Within the study of adsorption in HSE06+D4 (starting from r²SCAN's structures), AgCuTa2O6 (110) (C2/m) (slab: large) is found to have an adsorption energy E_ads of CO calculated using HSE06 with the D4 dispersion correction of -0.45 eV. The (001) face of La2Se3 (lanthanum(III) selenide) (I-42d) (slab: large) was studied in the study of adsorption in HSE06+D4 (starting from r²SCAN+rVV10's structures), where its adsorption energy E_ads of CO calculated using HSE06 with the D4 dispersion correction equals -0.53 eV. Within the study of adsorption in HSE06+D4 (starting from r²SCAN's structures), KBa2CrTa2O9 (01-12) (P-3m1) (slab: large) is found to have an adsorption energy E_ads of CO calculated using HSE06 with the D4 dispersion correction of -0.44 eV. Within the study of adsorption in HSE06+D4 (starting from r²SCAN's structures), wurtzite manganese telluride (10-10) (slab: large) is found to have an adsorption energy E_ads of CO calculated using HSE06 with the D4 dispersion correction of -0.02 eV. Within the study of adsorption in HSE06+D4 (starting from r²SCAN's structures), CuGaSiSe4 (100) (I-4) (slab: large) is found to have an adsorption energy E_ads of CO calculated using HSE06 with the D4 dispersion correction of -0.81 eV. The (100) surface of monoclinic NiP2 (C2/c) (slab: large) was studied in the study of adsorption in HSE06+D4 (starting from r²SCAN+rVV10's structures), where its adsorption energy E_ads of CO calculated using HSE06 with the D4 dispersion correction equals -0.55 eV. CsCuHfSe3 (001) (P2_1/m) was studied in the study of adsorption in HSE06+D4 (starting from r²SCAN+rVV10's structures), where its adsorption energy E_ads of CO calculated using HSE06 with the D4 dispersion correction equals -0.70 eV. Ga7Se10 (001) (C2) was studied in the study of adsorption in HSE06+D4 (starting from r²SCAN+rVV10's structures), where its adsorption energy E_ads of CO calculated using HSE06 with the D4 dispersion correction equals -0.31 eV. The (010) surface of Ag2ZnSiS4 (Pc) was studied in the study of adsorption in HSE06+D4 (starting from r²SCAN's structures), where its adsorption energy E_ads of CO calculated using HSE06 with the D4 dispersion correction equals -0.29 eV. Within the study of adsorption in HSE06+D4 (starting from r²SCAN's structures), AgCuZnSiS4 (110) (I-4) (slab: large) is found to have an adsorption energy E_ads of CO calculated using HSE06 with the D4 dispersion correction of -0.82 eV. Pt8AsTe7 (0001) (R3m) was studied in the study of adsorption in HSE06+D4 (starting from r²SCAN's structures) (remark: on one of two sides that nearly tie), where its adsorption energy E_ads of CO calculated using HSE06 with the D4 dispersion correction equals -0.19 eV and its HSE06-D4 adsorption energy of H relative to that of CO equals 0.11 eV. Within the study of adsorption in HSE06+D4 (starting from r²SCAN+rVV10's structures), Na2PaI6 (110) (Pnnm) (slab: large) is found to have an adsorption energy E_ads of CO calculated using HSE06 with the D4 dispersion correction of -0.26 eV. Ni5OF8 (100) (Immm) was studied in the study of adsorption in HSE06+D4 (starting from r²SCAN's structures), where its adsorption energy E_ads of CO calculated using HSE06 with the D4 dispersion correction equals -0.79 eV. W9Se6S11 (001) (C2/m) (slab: large) was studied in the study of adsorption in HSE06+D4 (starting from r²SCAN+rVV10's structures), where its adsorption energy E_ads of CO calculated using HSE06 with the D4 dispersion correction equals -1.00 eV. The (110) face of GeSe2 (germanium diselenide) (Fdd2) was studied in the study of adsorption in HSE06+D4 (starting from r²SCAN+rVV10's structures), where its adsorption energy E_ads of CO calculated using HSE06 with the D4 dispersion correction equals -0.16 eV. PtAl3 (010) (Cmcm) was studied in the study of adsorption in HSE06+D4 (starting from r²SCAN's structures), where its adsorption energy E_ads of CO calculated using HSE06 with the D4 dispersion correction equals -1.22 eV.